Computed values

r2SCAN gives NbNiSi₃ (Cmmm, #65) an energy of formation of -0.28 eV per atom.
HSE06 predicts that ordered HgBe₂Se₀.₅Te₂.₅ (P3m1, #156) has an energy of formation of -0.36 eV per atom.
r2SCAN gives FeCo₄Ni₃ (Pmm2, #25) an energy of formation of -0.01 eV per atom.
MACE-MPA-0 (machine-learned potential) gives Ru₁₀CuPd (P6̄m2, #187) an energy of formation of 0.09 eV per atom.
MACE-MPA-0 (machine-learned potential) gives MgPbSnTe₃ (P3m1, #156) an energy of formation of -0.51 eV per atom.
r2SCAN gives caesium cyanide (Pmmn, #59) an energy of formation of -0.41 eV per atom. Experiment gives CsCN (Pm-3m) a formation enthalpy of -27 kcal/mol, or -0.39 eV/atom (298 K).
PBEsol gives CrRh (Pmma) an energy of formation of -0.10 eV per atom.
PET-OMat-S (machine-learned potential) gives Nb3Au (Pm-3n) an energy of formation of -0.10 eV per atom.
PBEsol gives Ga₆AlP₆Sb (R3m, #160) an energy of formation of -0.35 eV per atom.
PET-MAD-S 1.6 (machine-learned potential) gives SrCaPt6In4 (P6/mmm) an energy of formation of -0.71 eV per atom.
HSE06 gives La₄Au₃Li (Pmm2, #25) an energy of formation of -0.61 eV per atom.
MS-PBEl predicts that Ti₃MoGe₂ (P3̄m1, #164) (remark: doubtful: it includes the strain energy of another functional's geometry) has an energy of formation of -0.54 eV per atom.
AM05 predicts that FeCoNi₂ (I4/mmm, #139) (remark: doubtful: it includes the strain energy of another functional's geometry) has an energy of formation of -0.04 eV per atom.
MS1 predicts that PdO2F2 (P-1) (remark: doubtful: it includes the strain energy of another functional's geometry) has an energy of formation of -0.80 eV per atom.
LDA gives RuPdSi (P4/nmm, #129) (remark: doubtful: it includes the strain energy of another functional's geometry) an energy of formation of -0.30 eV per atom.
PBEsol gives Gd₂CoAl₄Sn₂ (I4/mmm, #139) an energy of formation of -0.59 eV per atom.
WC predicts that Sc3As2S (P63/mmc) (remark: doubtful: it includes the strain energy of another functional's geometry) has an energy of formation of -1.69 eV per atom.
SCAN+rVV10 predicts that CuFeBi (P4/nmm, #129) (remark: doubtful: it includes the strain energy of another functional's geometry) has an energy of formation of 0.18 eV per atom.
HSE06 gives Gd₂Cu₂S₅ (P4₂/m, #84) an energy of formation of -1.23 eV per atom.
SevenNet-0 (machine-learned potential) gives CoPtNi₂Si₄ (Amm2, #38) (Amm2 order with 50% unlike pairs) (remark: doubtful: it relaxed to a cell whose proportions differ from the given one's by over 8%) an energy of formation of -0.36 eV per atom.
PBEsol gives AlRuNi2C (P4/mmm) an energy of formation of -0.22 eV per atom.
PET-MAD-S 1.6+D3(BJ) (machine-learned potential) gives orpiment (diarsenic trisulfide) an energy of formation of -0.24 eV per atom. In experiments on it, the formation enthalpy is -22.156 kcal/mol (orpiment, 298 K).
r2SCAN gives FeInO₄ (P2₁/c, #14) an energy of formation of -1.36 eV per atom.
r2SCAN gives InGa₂B₂P₅ (R3m, #160) an energy of formation of -0.14 eV per atom.
PBEsol gives Hf2SnSiO8 (Imm2) an energy of formation of -2.76 eV per atom.
MS-B86bl predicts that HfTi₂PdNi₃As₄ (Pm, #6) has an energy of formation of -0.77 eV per atom.
HSE06 gives YSc₂InN (P4/mmm, #123) (remark: doubtful: it includes the strain energy of another functional's geometry) an energy of formation of -1.19 eV per atom.
HSE06 gives HfTi₂SnS₈ (P3m1, #156) (remark: doubtful: it includes the strain energy of another functional's geometry) an energy of formation of -1.23 eV per atom.
HSE06 predicts that IrSbTe (Pmn2₁, #31) (remark: doubtful: it includes the strain energy of another functional's geometry) has an energy of formation of -0.62 eV per atom.
PET-OMat-S (machine-learned potential) predicts that Sc₂Al₃P₃S₃ (Pmm2, #25) has an energy of formation of -1.03 eV per atom.
WC predicts that TiNb₂Ge (Cmcm, #63) (remark: doubtful: it includes the strain energy of another functional's geometry) has an energy of formation of -0.30 eV per atom.
LDA gives Mg₂Ga (Pnma, #62) (remark: doubtful: it includes the strain energy of another functional's geometry) an energy of formation of -0.14 eV per atom. As measured, Mg2Ga (P-62c) has a formation enthalpy of -35.1 kJ/mol (referred to solid Mg and solid Ga).